r²SCAN predicts that Cu2CaAs2 in I4/mmm, No. 139 has a colour CIELAB (L*) of 71, a colour CIELAB (a*) of 0.00, a colour CIELAB (b*) of -1 and a colour CIELAB (C*) of 1.
r²SCAN predicts that In2Pd3Zr in P-3m1, No. 164 has a colour CIELAB (L*) of 73, a colour CIELAB (a*) of 5, a colour CIELAB (b*) of 4 and a colour CIELAB (C*) of 6.
r²SCAN gives RhZr4N2 in Cmcm, No. 63 a colour CIELAB (L*) of 75, a colour CIELAB (a*) of 1, a colour CIELAB (b*) of 9 and a colour CIELAB (C*) of 9.
r²SCAN+rVV10 gives Ba4Ir2CuZn in P-6m2 a colour CIELAB (L*) of 71, a colour CIELAB (a*) of -2, a colour CIELAB (b*) of -5 and a colour CIELAB (C*) of 5.
r²SCAN predicts that In2GaSn2 in C2/m has a colour CIELAB (L*) of 95, a colour CIELAB (a*) of 0.00, a colour CIELAB (b*) of 0.00 and a colour CIELAB (C*) of 0.00.
r²SCAN gives MoWSi4 in P4/mmm, No. 123 a colour CIELAB (L*) of 74, a colour CIELAB (a*) of 0.00, a colour CIELAB (b*) of -6 and a colour CIELAB (C*) of 6.
r²SCAN gives Pd6TaY in P4/mmm, No. 123 a colour CIELAB (L*) of 83, a colour CIELAB (a*) of -3, a colour CIELAB (b*) of 3 and a colour CIELAB (C*) of 4.
r²SCAN predicts that Pt5Ge in P-1, No. 2 has a colour CIELAB (L*) of 83, a colour CIELAB (a*) of 1, a colour CIELAB (b*) of 5 and a colour CIELAB (C*) of 5.
r²SCAN predicts that Pt4Lu3 in R-3, No. 148 has a colour CIELAB (L*) of 79, a colour CIELAB (a*) of -2, a colour CIELAB (b*) of 5 and a colour CIELAB (C*) of 5.
r²SCAN gives Ti2GaAl5 in Pbam a colour CIELAB (L*) of 75, a colour CIELAB (a*) of -4, a colour CIELAB (b*) of 2 and a colour CIELAB (C*) of 5.
r²SCAN predicts that Y8CAs4S3 in R-3m, No. 166 has a colour CIELAB (L*) of 60, a colour CIELAB (a*) of -2, a colour CIELAB (b*) of 0.00 and a colour CIELAB (C*) of 2.
r²SCAN gives Ga2Ir4FeMg in P4/mmm, No. 123 a colour CIELAB (L*) of 77, a colour CIELAB (a*) of -1, a colour CIELAB (b*) of -1 and a colour CIELAB (C*) of 1.
r²SCAN predicts that BiPt2O4 in I41/a has a colour CIELAB (L*) of 51, a colour CIELAB (a*) of 2, a colour CIELAB (b*) of -4 and a colour CIELAB (C*) of 4.
r²SCAN gives Sn6Rh7Sc4 in Im-3m, No. 229 a colour CIELAB (L*) of 79, a colour CIELAB (a*) of -2, a colour CIELAB (b*) of 5 and a colour CIELAB (C*) of 6.
r²SCAN predicts that Ga2RuLa6 in P-62m, No. 189 has a colour CIELAB (L*) of 81, a colour CIELAB (a*) of 0.00, a colour CIELAB (b*) of -2 and a colour CIELAB (C*) of 2.
r²SCAN gives Zn2Ag2MgBa in P-3m1, No. 164 a colour CIELAB (L*) of 81, a colour CIELAB (a*) of 11, a colour CIELAB (b*) of 5 and a colour CIELAB (C*) of 12.